When bis(1-dimethylamino-2-methyl-2-propoxo)nickel adsorbed on α-cristobalite SiO2(101) with 4.9 single silanols per nm² (coverage 0.61 per nm², intact) is calculated with rev-vdW-DF2//r2SCAN+rVV10 (remark: the same calculation in r2SCAN+rVV10 missed its lab check), the E_ads (negative for stable adsorption) is -1.65 eV.
When NbF5 adsorbed on hydroxylated α-Al2O3(0001), with 15.3 bridging OH per nm² (coverage 0.73 per nm², intact) is calculated with ωB97M-V//r2SCAN+rVV10 (remark: not checked against measurements; counts from the monomer, though the vapour can be largely dimers; a bond of the surface opens), the E_ads (negative for stable adsorption) is -1.82 eV.
When HfF4 on the Si(100)-(2×1):H surface, one H on every dimer atom (coverage 0.85 per nm², intact) is calculated with ωB97M-V//r2SCAN+rVV10 (remark: not checked against measurements), the E_ads (negative for stable adsorption) is -0.61 eV.
We ran rev-vdW-DF2 on MoO2Br2 on Mo(110) with 10.7 preadsorbed NH per nm² (1.12 nm² cell) (remark: this method missed its lab check on clean surfaces; the layer rearranges into a higher form than its reference, and a lower one may exist) and found that its adsorption energy (negative values indicate binding) is -2.79 eV.
When SiMe4 adsorbed on fluorinated monoclinic HfO2(-111), with 18.3 F per nm² (coverage 0.76 per nm², intact) is calculated with HSE06-D3//r2SCAN+rVV10 (remark: not checked against measurements; the surface is metastable, as it has a lower form; a bond of the surface opens), the E_ads (negative for stable adsorption) is -0.55 eV.
We ran HSE06-D3//r2SCAN+rVV10 on Ru(EtCp)2 adsorbed on bare Ge(100), with buckled dimers (p(2×2)) (coverage 0.78 per nm², intact) (remark: the same calculation in r2SCAN+rVV10 missed its lab check) and found that its E_ads (negative for stable adsorption) is -1.24 eV.
We ran r2SCAN+rVV10//rev-vdW-DF2 on cyclic CH2CH2CH2CHCH adsorbed on the Si-terminated (10-11) surface of hexagonal MoSi2 (remark: the same calculation in rev-vdW-DF2 missed its lab check) and found that its adsorption energy (negative values indicate binding) is -1.68 eV and its ΔE_f [CH4(g)/H2(g) reference] is 3.75 eV.
When AlMeCl2 adsorbed on bare Ru(0001) (coverage 0.99 per nm², intact) is calculated with vdW-DF2 (remark: the same calculation in r2SCAN+rVV10 missed its lab check; counts from the monomer, though the vapour can be largely dimers; at best metastable, as a reacted form is lower in r2SCAN+rVV10), the E_ads (negative for stable adsorption) is -1.41 eV.